Calculated properties

| Crystal | Symmetry | System | Functional | Remark | Result |
|---|---|---|---|---|---|
| 2H-MoS$_{2}$ | - | complex formed by Ta on the Mo site and N on the S site, 2H polytype, at the measured lattice, charge -1, Cs symmetry, local vibrational mode: the 2nd highest of 3 | PBEsol | - | harmonic wavenumber 583 cm-1 |
| WF$_{6}$ on the (0001) surface of low quartz, α-SiO$_{2}$, with 9.7 F per nm² | - | molecular adsorption, coverage 0.70 nm⁻² | RPBE-D3//r²SCAN+rVV10 | not checked against measurements | adsorbate binding energy E$_{b}$ (more negative = stronger binding) -0.21 eV |
| ordered Ga$_{0.5}$Al$_{0.5}$Sb | P-4m2 | Sn on the Ga site, chemically ordered alloy | r²SCAN+rVV10 with HSE06 band edges + a hydrogenic model with r²SCAN's band mass | spin-orbit coupling matters here, and is left out; not converged with the cell's size; this method missed its lab check | (+/0) level relative to the valence band maximum 1.08 eV; (+/0) level's depth below the conduction band minimum 0.01 eV |
| gaseous W(O)Et4 | - | name: tetraethyloxotungsten | PBE0-D3(BJ)//ωB97X-D3(BJ) | not checked against measurements | IP_vert 8.27 eV; ionization energy (adiabatic, cation rearranged) 6.86 eV; vertical EA 0.58 eV; adiabatic electron affinity (AEA) 1.69 eV; anion VDE 2.00 eV |